Simulation summary

Within LAK on r2SCAN geometries, a Zn atom (with a share of the trapped electrons; neighbours O at 1.93, 2.02 and 2.12 Å; nearest metal Zn at 2.51 Å; 2.54 Å from the defect) at interstitial H (charge -1; as a hydroxyl; nearest metals Zn at 2.5 Å, Ga at 2.5 Å, Zn at 2.5 Å, Ga at 2.7 Å and Zn at 3.0 Å) in amorphous In-Ga-Zn oxide (In:Ga:Zn = 1:3:6) (remark: such values missed their lab check; a learned potential made the glass; metals trap two of the electrons, and in HSE06 such forms are almost never as stable as charge +1; includes a lasting rearrangement of the glass) is found to have a nuclear quadrupole coupling constant C_Q of ⁶⁷Zn of -20.5 MHz and a quadrupolar asymmetry of 0.24.
Within LAK on r2SCAN geometries, a Zn atom (bonded to 4 O; 3.05 Å from the defect) at interstitial H (charge -1; as H on metal; nearest metals Zn at 1.6 Å, In at 1.9 Å, Zn at 2.7 Å, Zn at 3.0 Å and Zn at 3.1 Å) in amorphous In-Zn-O with In:Zn = 1:3 (remark: such values missed their lab check; a learned potential made the glass; usually not the lowest form at this charge) is found to have a nuclear quadrupole coupling constant C_Q of ⁶⁷Zn of 25.1 MHz.
Within HSE06 on r2SCAN geometries, a Zn atom (bonded to 4 O; 3.78 Å from the defect) at an O vacancy (charge 0; the missing O was bonded to 2 In and 2 Zn; nearest metals In at 1.7 Å, Zn at 1.9 Å, Zn at 2.1 Å, In at 2.9 Å and Zn at 3.2 Å) in amorphous In-Zn-O with In:Zn = 1:5 (remark: such values missed their lab check; a learned potential made the glass; it may ionize in a larger cell) is found to have a nuclear quadrupole coupling constant C_Q of ⁶⁷Zn of -14.2 MHz.
Within LAK on r2SCAN geometries, a Zn atom (bonded to 4 O at 1.93 to 1.99 Å) (the lower in coupling of 2 such) in amorphous Ga-Zn-O with Ga:Zn = 1:2 (quenched structure 6, no defects) (remark: such values missed their lab check; a learned potential made the glass; the sign means little, as η is near 1) is found to have a nuclear quadrupole coupling constant C_Q of ⁶⁷Zn of -13.2 MHz.